We ran scalar-relativistic r²SCAN on an isolated pair of neutral P and Nb atoms (lowest electronic state found, head-on collision, by centre-of-mass energy) (remark: not checked against measurements) and found that its distance of closest approach (at 1 eV) is 1.686 Å, its distance of closest approach (at 3 eV) is 1.628 Å, its distance of closest approach (at 10 eV) is 1.490 Å, its distance of closest approach (at 30 eV) is 1.281 Å, its distance of closest approach (at 100 eV) is 1.022 Å and its distance of closest approach (at 300 eV) is 0.771 Å.
We ran scalar-relativistic CCSD(T) on the cobalt–nickel neutral-atom pair in isolation (lowest-lying state found, central collision (b = 0), energy in the centre-of-mass frame) (remark: not checked against measurements) and found that its distance of closest approach (at 30 eV) is 1.162 Å, its distance of closest approach (at 300 eV) is 0.721 Å, its distance of closest approach (at 1000 eV) is 0.523 Å and its distance of closest approach (at 3000 eV) is 0.3735 Å.
When the calcium–thallium neutral-atom pair in isolation (lowest-lying state found, central collision (b = 0), energy in the centre-of-mass frame) is calculated with scalar-relativistic LDA (remark: not checked against measurements; lacks spin-orbit coupling, which matters here), the distance of closest approach (at 1 eV) is 2.250 Å, the distance of closest approach (at 3 eV) is 2.052 Å, the distance of closest approach (at 10 eV) is 1.759 Å, the distance of closest approach (at 30 eV) is 1.463 Å and the distance of closest approach (at 100 eV) is 1.143 Å.
When an isolated pair of neutral H and Li atoms (lowest electronic state found, head-on collision, by centre-of-mass energy) is calculated with scalar-relativistic LDA (remark: not checked against measurements), the distance of closest approach (at 1 eV) is 0.923 Å, the distance of closest approach (at 3 eV) is 0.823 Å, the distance of closest approach (at 10 eV) is 0.625 Å, the distance of closest approach (at 30 eV) is 0.3897 Å, the distance of closest approach (at 100 eV) is 0.1936 Å and the distance of closest approach (at 300 eV) is 0.0947 Å.
We ran scalar-relativistic MP2 on the magnesium–molybdenum neutral-atom pair in isolation (lowest-lying state found, central collision (b = 0), energy in the centre-of-mass frame) (remark: not checked against measurements) and found that its distance of closest approach (at 1 eV) is 2.207 Å, its distance of closest approach (at 30 eV) is 1.293 Å, its distance of closest approach (at 100 eV) is 0.992 Å, its distance of closest approach (at 1000 eV) is 0.501 Å and its distance of closest approach (at 3000 eV) is 0.3298 Å.
We ran scalar-relativistic r²SCAN on the sodium–lanthanum neutral-atom pair in isolation (lowest-lying state found, central collision (b = 0), energy in the centre-of-mass frame) (remark: not checked against measurements; r2SCAN's free La atom has a configuration that isn't the lowest in CCSD(T)) and found that its distance of closest approach (at 1 eV) is 2.320 Å, its distance of closest approach (at 3 eV) is 2.040 Å, its distance of closest approach (at 10 eV) is 1.701 Å, its distance of closest approach (at 30 eV) is 1.371 Å and its distance of closest approach (at 100 eV) is 1.009 Å.
When the silicon–cadmium neutral-atom pair in isolation (lowest-lying state found, central collision (b = 0), energy in the centre-of-mass frame) is calculated with scalar-relativistic CCSD(T) (remark: not checked against measurements), the distance of closest approach (at 1000 eV) is 0.539 Å and the distance of closest approach (at 3000 eV) is 0.3667 Å.
We ran scalar-relativistic r²SCAN on the hydrogen–krypton neutral-atom pair in isolation (lowest-lying state found, central collision (b = 0), energy in the centre-of-mass frame) (remark: not checked against measurements) and found that its distance of closest approach (at 1000 eV) is 0.1728 Å and its distance of closest approach (at 3000 eV) is 0.0903 Å.
We ran scalar-relativistic Hartree-Fock on the krypton–gold neutral-atom pair in isolation (lowest-lying state found, central collision (b = 0), energy in the centre-of-mass frame) (remark: not checked against measurements) and found that its distance of closest approach (at 1000 eV) is 0.708 Å and its distance of closest approach (at 3000 eV) is 0.517 Å.
When an isolated pair of neutral Tl and Pb atoms (lowest electronic state found, head-on collision, by centre-of-mass energy) is calculated with scalar-relativistic Hartree-Fock (remark: not checked against measurements; lacks spin-orbit coupling, which matters here), the distance of closest approach (at 1 eV) is 2.327 Å, the distance of closest approach (at 3 eV) is 2.169 Å, the distance of closest approach (at 10 eV) is 1.912 Å, the distance of closest approach (at 30 eV) is 1.638 Å and the distance of closest approach (at 100 eV) is 1.346 Å.
When the boron–silver neutral-atom pair in isolation (lowest-lying state found, central collision (b = 0), energy in the centre-of-mass frame) is calculated with scalar-relativistic r²SCAN (remark: not checked against measurements), the distance of closest approach (at 1 eV) is 1.506 Å, the distance of closest approach (at 3 eV) is 1.411 Å, the distance of closest approach (at 10 eV) is 1.233 Å, the distance of closest approach (at 30 eV) is 1.025 Å, the distance of closest approach (at 100 eV) is 0.796 Å and the distance of closest approach (at 300 eV) is 0.597 Å.
We ran scalar-relativistic ωB97M-V on the phosphorus–scandium neutral-atom pair in isolation (lowest-lying state found, central collision (b = 0), energy in the centre-of-mass frame) (remark: not checked against measurements) and found that its distance of closest approach (at 1 eV) is 1.714 Å, its distance of closest approach (at 3 eV) is 1.631 Å, its distance of closest approach (at 10 eV) is 1.440 Å, its distance of closest approach (at 30 eV) is 1.199 Å, its distance of closest approach (at 100 eV) is 0.940 Å and its distance of closest approach (at 300 eV) is 0.688 Å.
We ran scalar-relativistic ωB97M-V on the tin–rhenium neutral-atom pair in isolation (lowest-lying state found, central collision (b = 0), energy in the centre-of-mass frame) (remark: not checked against measurements) and found that its distance of closest approach (at 300 eV) is 0.991 Å, its distance of closest approach (at 1000 eV) is 0.745 Å and its distance of closest approach (at 3000 eV) is 0.549 Å.
When the aluminum–lead neutral-atom pair in isolation (lowest-lying state found, central collision (b = 0), energy in the centre-of-mass frame) is calculated with scalar-relativistic Hartree-Fock (remark: not checked against measurements; lacks spin-orbit coupling, which matters here), the distance of closest approach (at 1 eV) is 2.113 Å, the distance of closest approach (at 3 eV) is 1.959 Å, the distance of closest approach (at 10 eV) is 1.676 Å, the distance of closest approach (at 30 eV) is 1.378 Å and the distance of closest approach (at 100 eV) is 1.074 Å.
We ran scalar-relativistic LDA on the ruthenium–tungsten neutral-atom pair in isolation (lowest-lying state found, central collision (b = 0), energy in the centre-of-mass frame) (remark: not checked against measurements) and found that its distance of closest approach (at 300 eV) is 0.938 Å, its distance of closest approach (at 1000 eV) is 0.715 Å and its distance of closest approach (at 3000 eV) is 0.528 Å.
When the lutetium–thallium neutral-atom pair in isolation (lowest-lying state found, central collision (b = 0), energy in the centre-of-mass frame) is calculated with scalar-relativistic LDA (remark: not checked against measurements; lacks spin-orbit coupling, which matters here), the distance of closest approach (at 1 eV) is 2.153 Å, the distance of closest approach (at 3 eV) is 2.034 Å, the distance of closest approach (at 10 eV) is 1.812 Å, the distance of closest approach (at 30 eV) is 1.556 Å and the distance of closest approach (at 100 eV) is 1.262 Å.
When the titanium–zinc neutral-atom pair in isolation (lowest-lying state found, central collision (b = 0), energy in the centre-of-mass frame) is calculated with scalar-relativistic CCSD(T) (remark: not checked against measurements), the distance of closest approach (at 1000 eV) is 0.521 Å and the distance of closest approach (at 3000 eV) is 0.3593 Å.
When the yttrium–ruthenium neutral-atom pair in isolation (lowest-lying state found, central collision (b = 0), energy in the centre-of-mass frame) is calculated with scalar-relativistic ωB97M-V (remark: not checked against measurements), the distance of closest approach (at 1000 eV) is 0.665 Å and the distance of closest approach (at 3000 eV) is 0.4725 Å.
When the zirconium–palladium neutral-atom pair in isolation (lowest-lying state found, central collision (b = 0), energy in the centre-of-mass frame) is calculated with scalar-relativistic CCSD(T) (remark: not checked against measurements), the distance of closest approach (at 1 eV) is 1.774 Å, the distance of closest approach (at 3 eV) is 1.704 Å, the distance of closest approach (at 10 eV) is 1.561 Å, the distance of closest approach (at 30 eV) is 1.373 Å, the distance of closest approach (at 100 eV) is 1.131 Å and the distance of closest approach (at 300 eV) is 0.911 Å.
When an isolated pair of neutral Mg and Sc atoms (lowest electronic state found, head-on collision, by centre-of-mass energy) is calculated with scalar-relativistic ωB97M-V (remark: not checked against measurements), the distance of closest approach (at 1000 eV) is 0.4189 Å and the distance of closest approach (at 3000 eV) is 0.2596 Å.
When an isolated pair of neutral As and La atoms (lowest electronic state found, head-on collision, by centre-of-mass energy) is calculated with scalar-relativistic LDA (remark: not checked against measurements), the distance of closest approach (at 1 eV) is 1.880 Å, the distance of closest approach (at 3 eV) is 1.820 Å, the distance of closest approach (at 10 eV) is 1.675 Å, the distance of closest approach (at 30 eV) is 1.469 Å, the distance of closest approach (at 100 eV) is 1.183 Å and the distance of closest approach (at 300 eV) is 0.917 Å.
We ran scalar-relativistic LDA on the hydrogen–oxygen neutral-atom pair in isolation (lowest-lying state found, central collision (b = 0), energy in the centre-of-mass frame) (remark: not checked against measurements) and found that its distance of closest approach (at 1000 eV) is 0.0765 Å.
When the rubidium–niobium neutral-atom pair in isolation (lowest-lying state found, central collision (b = 0), energy in the centre-of-mass frame) is calculated with scalar-relativistic Hartree-Fock (remark: not checked against measurements), the distance of closest approach (at 1 eV) is 2.724 Å, the distance of closest approach (at 3 eV) is 2.229 Å, the distance of closest approach (at 10 eV) is 1.834 Å, the distance of closest approach (at 30 eV) is 1.513 Å, the distance of closest approach (at 100 eV) is 1.187 Å and the distance of closest approach (at 300 eV) is 0.911 Å.
We ran scalar-relativistic r²SCAN on the germanium–antimony neutral-atom pair in isolation (lowest-lying state found, central collision (b = 0), energy in the centre-of-mass frame) (remark: not checked against measurements) and found that its distance of closest approach (at 1 eV) is 1.864 Å, its distance of closest approach (at 3 eV) is 1.783 Å, its distance of closest approach (at 10 eV) is 1.616 Å, its distance of closest approach (at 30 eV) is 1.396 Å, its distance of closest approach (at 100 eV) is 1.125 Å and its distance of closest approach (at 300 eV) is 0.895 Å.
We ran scalar-relativistic r²SCAN on an isolated pair of neutral Sr and Au atoms (lowest electronic state found, head-on collision, by centre-of-mass energy) (remark: not checked against measurements) and found that its distance of closest approach (at 1000 eV) is 0.718 Å and its distance of closest approach (at 3000 eV) is 0.524 Å.
When an isolated pair of neutral Cd and Cs atoms (lowest electronic state found, head-on collision, by centre-of-mass energy) is calculated with scalar-relativistic CCSD(T) (remark: not checked against measurements), the distance of closest approach (at 1 eV) is 2.868 Å, the distance of closest approach (at 3 eV) is 2.415 Å, the distance of closest approach (at 10 eV) is 1.951 Å, the distance of closest approach (at 30 eV) is 1.597 Å, the distance of closest approach (at 100 eV) is 1.264 Å and the distance of closest approach (at 300 eV) is 1.003 Å.
We ran scalar-relativistic ωB97M-V on the lanthanum–tantalum neutral-atom pair in isolation (lowest-lying state found, central collision (b = 0), energy in the centre-of-mass frame) (remark: not checked against measurements) and found that its distance of closest approach (at 1000 eV) is 0.754 Å and its distance of closest approach (at 3000 eV) is 0.557 Å.
We ran scalar-relativistic MP2 on the silicon–hafnium neutral-atom pair in isolation (lowest-lying state found, central collision (b = 0), energy in the centre-of-mass frame) (remark: not checked against measurements) and found that its distance of closest approach (at 300 eV) is 0.790 Å and its distance of closest approach (at 1000 eV) is 0.559 Å.
We ran scalar-relativistic r²SCAN on the potassium–zirconium neutral-atom pair in isolation (lowest-lying state found, central collision (b = 0), energy in the centre-of-mass frame) (remark: not checked against measurements; r2SCAN's free Zr atom has a configuration that isn't the lowest in CCSD(T)) and found that its distance of closest approach (at 1 eV) is 2.263 Å, its distance of closest approach (at 3 eV) is 1.992 Å, its distance of closest approach (at 10 eV) is 1.684 Å, its distance of closest approach (at 30 eV) is 1.392 Å and its distance of closest approach (at 100 eV) is 1.072 Å.
We ran scalar-relativistic Hartree-Fock on the rhodium–barium neutral-atom pair in isolation (lowest-lying state found, central collision (b = 0), energy in the centre-of-mass frame) (remark: not checked against measurements) and found that its distance of closest approach (at 3000 eV) is 0.523 Å.
When the nickel–strontium neutral-atom pair in isolation (lowest-lying state found, central collision (b = 0), energy in the centre-of-mass frame) is calculated with scalar-relativistic r²SCAN (remark: not checked against measurements), the distance of closest approach (at 1 eV) is 1.711 Å, the distance of closest approach (at 3 eV) is 1.615 Å, the distance of closest approach (at 10 eV) is 1.445 Å, the distance of closest approach (at 30 eV) is 1.248 Å, the distance of closest approach (at 100 eV) is 1.008 Å and the distance of closest approach (at 300 eV) is 0.800 Å.
We ran scalar-relativistic LDA on the helium–lanthanum neutral-atom pair in isolation (lowest-lying state found, central collision (b = 0), energy in the centre-of-mass frame) (remark: not checked against measurements) and found that its distance of closest approach (at 1000 eV) is 0.2946 Å and its distance of closest approach (at 3000 eV) is 0.1724 Å.